Simulation summary

* AgTi2(100) surface [I4/mmm], 7.3 Å film: BEEF-vdW work function φ 3.68 eV